RPBE//rev-vdW-DF2 run on step from cyclo[C(C(C)(CH2))CCHC(CH3)(O)CHCH]* and O* (initial state) to cyclo[C(C(C)(CH2))CCC(CH3)(O)CHCH]* and OH* (final state) on the Ru(10-11) facet (remark: not checked against measurements) finished: reaction energy for separately adsorbed reactants and products = 0.50 eV
r²SCAN+rVV10 run on hydrogenated silicon nitride glass (SiN:H, H atomic fraction 20%) represented by Si44N62H26, reaction Si-N + H2S → Si-SH + H-N of one molecule with one Si-N bond, at one 1.79 Å bond picked for a low transition state, with the attacked Si bonded to 1 H and 3 N, and the leaving N to 1 H and 2 Si at angles of 119° and 126° to the bond (remark: this method missed its lab check on reaction energies; the glass is a bond-switching model; includes a lasting rearrangement of the glass) finished: ΔE_r with respect to the isolated gas molecule and the empty glass host (exothermic if < 0) = -0.45 eV
rev-vdW-DF2//r²SCAN+rVV10 run on a-TiO2 (4.1 OH/nm²), reaction OH* + BuSH → SBu* + H2O (BuSH = butanethiol), 1.46 nm² cell (remark: not checked against measurements; one patch of a glass that a learned potential made) finished: E(adsorbed products) − E(separated reactants) = -0.65 eV, overall reaction energy, separated reactants to separated products = 0.00 eV, by-product desorption energy = 0.65 eV
optB88-vdW//rev-vdW-DF2 run on the reaction Mo(CO)4* → Mo(CO)3* + CO* on Mo(111) (remark: this method puts whole depositions too far uphill) finished: reaction energy for separately adsorbed reactants and products = -0.22 eV